Calculations on the dissociation of adsorbed N2O into adsorbed NO and N on C6H6-precovered Mo(110) (1.7 C6H6 per nm²) (1.75 nm² cell) with r²SCAN+rVV10//rev-vdW-DF2 (remark: the same calculation in rev-vdW-DF2 missed its lab check on clean surfaces' barriers; the barrier may be too high, as the path starts above the reactants' lowest state; the layer rearranges into a higher form than its reference, and a lower one may exist; a lower path, on which other bonds change too, may exist) yield a reverse activation barrier from the separately adsorbed products of 3.19 eV and an energy of the transition state relative to the gas-phase reactant of -2.41 eV. Calculations on the reaction CH2* → CH* + H* on Si-terminated TaSi2(10-12) precovered with 15.7 Si per nm² (1.53 nm² cell) with RPBE//rev-vdW-DF2 (remark: the surface itself rearranges; the layer rearranges into a higher form than its reference, and a lower one may exist; an adsorbed state may be short-lived; the layer has a lower arrangement that the search missed; the barrier may be too high, as the path starts above the reactants' lowest state; the layer is metastable; only an estimate, as no saddle converged) yield a reverse activation barrier from the separately adsorbed products of 1.44 eV. With rev-vdW-DF2, we obtain for the Mo3Si(110) surface reaction SiBr4* → SiBr3* + Br* (Si-terminated slab, 11.8 at./nm² of preadsorbed Si) (1.35 nm² cell) (remark: this method missed its lab check on clean surfaces' barriers; the surface itself rearranges; the saddle is mainly another motion than the bond's breaking) a reverse activation barrier from the separately adsorbed products of 1.52 eV. Calculations on the decomposition of surface-bound HCHO to surface-bound CH2 and O on Ir(111) with 7.8 coadsorbed Cl atoms per nm² (1.03 nm² cell) with optB88-vdW//rev-vdW-DF2 (remark: the same calculation in rev-vdW-DF2 missed its lab check on clean surfaces' barriers; the layer rearranges into a higher form than its reference, and a lower one may exist; the barrier may be too high, as the path starts above the reactants' lowest state; the search may have missed a lower arrangement of the layer; a lower path, on which other bonds change too, may exist) yield a reverse activation barrier from the separately adsorbed products of 1.40 eV. With RPBE//rev-vdW-DF2, we obtain for the reaction HI* → H* + I* on Si-terminated tetragonal MoSi2(112) precovered with 6.5 I per nm² (1.24 nm² cell) (remark: the surface itself rearranges; the layer rearranges into a lower form than its reference; the layer rearranges into a higher form than its reference, and a lower one may exist; the layer has a lower arrangement that the search missed) a reverse activation barrier from the separately adsorbed products of 0.75 eV. Calculations on the reaction H2* + Cl* → HCl* + H* on Ru/Si-terminated CsCl-type RuSi(110) precovered with 8.2 Cl per nm² (0.97 nm² cell) with optB88-vdW//rev-vdW-DF2 (remark: the same calculation in rev-vdW-DF2 missed its lab check on clean surfaces' barriers; the surface itself rearranges; the layer rearranges into a lower form than its reference; the layer has a lower arrangement that the search missed; the layer rearranges into a higher form than its reference, and a lower one may exist; the search may have missed a lower arrangement of the layer) yield a reverse activation barrier from the separately adsorbed products of 0.87 eV. Calculations on the HCHO* → CH2* + O* step on the (0001) facet of Ru precovered with 2.9 TMM per nm² (1.02 nm² cell, tmm: trimethylenemethane) with RPBE//rev-vdW-DF2 yield a reverse activation barrier from the separately adsorbed products of 1.90 eV and an energy of the transition state less that on the clean surface, both relative to the gas of 1.07 eV. With r²SCAN+rVV10//rev-vdW-DF2, we obtain for the reaction Si3H8* + Cl* → SiH3SiH2SiH2* + HCl* on Si-terminated PtSi(011) (axes b < a < c) precovered with 6.3 Cl per nm² (1.58 nm² cell) (remark: the same calculation in rev-vdW-DF2 missed its lab check on clean surfaces' barriers) a reverse activation barrier from the separately adsorbed products of 1.46 eV and an energy of the transition state less that on the clean surface, both relative to the gas of 2.02 eV. Calculations on dissociation of adsorbed SiHCl3 into SiHCl2* and Cl* on Si-terminated NiSi2(111) bearing 1.7 PF3 per nm² (1.15 nm² cell) with RPBE//rev-vdW-DF2 (remark: an adsorbed state may be short-lived; DFT didn't follow the whole path) yield a reverse activation barrier from the separately adsorbed products of 1.72 eV. With RPBE//rev-vdW-DF2, we obtain for the reaction IrCl(CO)* → IrCl* + CO* on Si-terminated IrSi(011) (axes b < a < c) precovered with 2.5 Cl per nm² (1.57 nm² cell) a reverse activation barrier from the separately adsorbed products of 0.30 eV and an energy of the transition state less that on the clean surface, both relative to the gas of 0.17 eV. Calculations on the reaction HCOOH* → HCO* + OH* on Rh(211) precovered with 1.7 (MeCp) per nm² (1.78 nm² cell) with RPBE//rev-vdW-DF2 (remark: the layer rearranges into a lower form than its reference; the layer has a lower arrangement that the search missed) yield a reverse activation barrier from the separately adsorbed products of 1.08 eV.